First-principles data

Within r2SCAN+rVV10//rev-vdW-DF2, the reaction Ru(C2H5)Cp(CO)2* → Ru(cyclo[CCHCHCHCH])(C2H5)(CO)2* + H* on Ru(10-15) precovered with 4.1 C2H5 per nm² (1.69 nm² cell) (remark: the same calculation in rev-vdW-DF2 missed its lab check on clean surfaces' barriers; the barrier may be far too high, as the path may not begin at the reactant's lowest pose; it binds differently on the clean surface) is found to have an energy of the transition state less that on the clean surface, both relative to the gas of 1.75 eV.

Within rev-vdW-DF2, the reaction CH3CH(CH3)OH* → CH3CH(CH2)OH* + H* on Mo(110) precovered with 2.3 acac per nm² (1.75 nm² cell, acac: acetylacetonate) (remark: this method missed its lab check on clean surfaces' barriers; the layer has a lower arrangement that the search missed; the clean surface's cell may differ in width) is found to have an energy of the transition state less that on the clean surface, both relative to the gas of 0.57 eV.

Within r2SCAN+rVV10//rev-vdW-DF2, the reaction AlH3(N(CH3)3)* → AlH3* + N(CH3)3* on Rh(111) precovered with 1.3 hfac per nm² (1.57 nm² cell, hfac: hexafluoroacetylacetonate) (remark: the same calculation in rev-vdW-DF2 missed its lab check on clean surfaces' barriers; the clean surface was searched harder than the layer; only an estimate, as no saddle converged; the slab's lower magnetic state isn't used; the clean surface's value is doubtful; the clean surface's cell may differ in width) is found to have an energy of the transition state less that on the clean surface, both relative to the gas of 0.77 eV.